Calculated properties

r2SCAN with a full core hole run on amorphous InGaZnO_x (In/Ga/Zn molar ratio 2/1/3), O atom (of a hydroxyl; neighbours Zn at 2.05 Å (which has 4 O), In at 2.20 Å (6 O), In at 2.50 Å (6 O); H at 0.970 Å; 0.97 Å from the defect) at interstitial H (charge +1; as a hydroxyl; nearest metals Zn at 2.4 Å, In at 2.5 Å, Zn at 2.7 Å, In at 2.7 Å and Ga at 3.0 Å) (remark: such values missed their lab check; a learned potential made the glass; includes a lasting rearrangement of the glass) finished: oxygen K-edge absorption threshold shift ΔE relative to the same atom in the absence of the defect = 1.55 eV, shift of the intensity-weighted mean energy of the O K-edge absorption vs. the same atom with the defect absent = 0.62 eV
r2SCAN with a full core hole run on amorphous Ga2O3, O atom (neighbours Ga at 1.77 Å (which has 4 O), Ga at 1.78 Å (4 O); 1.89 Å from the defect) at an O vacancy (charge +2; the missing O was bonded to 3 Ga; nearest metals Ga at 2.4 Å, Ga at 2.7 Å, Ga at 2.8 Å, Ga at 3.0 Å and Ga at 3.0 Å) (remark: such values missed their lab check; a learned potential made the glass) finished: oxygen K-edge absorption threshold shift ΔE relative to the same atom in the absence of the defect = -0.73 eV, shift of the intensity-weighted mean energy of the O K-edge absorption vs. the same atom with the defect absent = -0.09 eV
r2SCAN with half a core hole run on amorphous ternary oxide containing gallium and zinc in a mole ratio of 2 to 1, O atom (of a hydroxyl; neighbours Ga at 1.91 Å (which has 5 O), Zn at 1.94 Å (4 O); H at 0.975 Å; 0.97 Å from the defect) at interstitial H (charge +1; as a hydroxyl; nearest metals Zn at 2.3 Å, Ga at 2.4 Å, Ga at 2.9 Å, Zn at 3.0 Å and Ga at 3.1 Å) (remark: such values missed their lab check; a learned potential made the glass; includes a lasting rearrangement of the glass) finished: oxygen K-edge absorption threshold shift ΔE relative to the same atom in the absence of the defect = 2.07 eV, shift of the intensity-weighted mean energy of the O K-edge absorption vs. the same atom with the defect absent = 1.24 eV
LAK with a full core hole on r2SCAN geometries run on amorphous In-Zn oxide (In:Zn = 2:1), O atom (neighbours In at 2.09 Å (which has 5 O), In at 2.15 Å (6 O), In at 2.18 Å (5 O), In at 2.31 Å (6 O); 2.48 Å from the defect) at an O vacancy (charge +2; the missing O was bonded to 4 In; nearest metals In at 2.1 Å, In at 2.3 Å, In at 2.5 Å, In at 2.6 Å and In at 3.3 Å) (remark: such values missed their lab check; a learned potential made the glass) finished: oxygen K-edge absorption threshold shift ΔE relative to the same atom in the absence of the defect = -0.42 eV, shift of the intensity-weighted mean energy of the O K-edge absorption vs. the same atom with the defect absent = -0.14 eV